Formula & System & Theory & C off-site displacement, q = +1 [Å] \\
\hline
beta-trisilicon tetranitride & point defect C_Si & DD-RSH-CAM & 0.68 \\